Computed values

DFT-PBEsol run on (11-20)-oriented AlTlPAs surface (space group No. 156), slab thickness = 10.3 Å finished: electron affinity (EA) = 4.4 eV
LAK run on ZnMg2O3 (space group No. 187) finished: calculated largest energy gap near the Fermi level = 2.702 eV, calculated gap between the highest occupied and lowest unoccupied levels = 2.702 eV